Computed values

formula	space group	method	remark	formation energy referenced to the I4̄2m phases of NaMg₂AlS₄ and NaMg₂AlSe₄ [meV per atom]
orthorhombic NaMg₂AlSe₂S₂	No. 42	DFT-LDA	doubtful: it includes the strain energy of another functional's geometry	4.313